Simulation summary

r²SCAN gives Zn4Ga4Mo3O16 (zinc gallium molybdenum oxide) (P6_3mc) an energy of formation of -1.96 eV per atom.

r2SCAN+D4 predicts that Ge4TeSe3 (P3m1) has an energy of formation of -0.18 eV per atom.

r²SCAN gives HfNbWN5 (Cmc21) an energy of formation of -1.02 eV per atom.

r²SCAN gives Nb2Sn (Pnma) an energy of formation of -0.19 eV per atom.